HSE06 hybrid DFT gives Au migration by the interstitial mechanism in alpha-quartz GeO2 (space group P3121) (path: the lowest for long-range travel along one line, charge +1) (remark: a rival form or path lies close; not checked against measurements) a volume of migration, defined as +∂E_m/∂p of 4.0 Å3, a dE_m/dε for in-plane biaxial strain, (001) plane (ε > 0 in tension) of -21 meV/%, a minimum strain derivative of the migration barrier over orientations, uniaxial stress along [100] (tensile strain positive) of -47 meV/% and a highest change in migration barrier per unit tensile strain over all orientations, uniaxial stress along [100] of 24 meV/%.

HSE06 hybrid DFT predicts that N_i migration in cuprite Cu2O (path: the lowest for long-range travel, charge +1) (remark: a rival form or path lies close; not checked against measurements) has a volume of migration, defined as +∂E_m/∂p of -3.9 Å3.

r2SCAN meta-GGA gives Ag_i migration in wurtzite BeO (path: the lowest for long-range travel within one plane, charge 0) (remark: a rival form or path lies close; not checked against measurements) a volume of migration, defined as +∂E_m/∂p of 3.6 Å3.

r2SCAN meta-GGA predicts that Al_i migration in HfSiO4 (space group I41/amd) (path: the lowest for long-range travel, charge +1) (remark: a rival form or path lies close; not checked against measurements) has a volume of migration, defined as +∂E_m/∂p of -1.6 Å3, a dE_m/dε for in-plane biaxial strain, (001) plane (ε > 0 in tension) of 0 meV/%, a minimum strain derivative of the migration barrier over orientations, uniaxial stress along [100] (tensile strain positive) of -4 meV/% and a highest change in migration barrier per unit tensile strain over all orientations, uniaxial stress along [100] of 4 meV/%.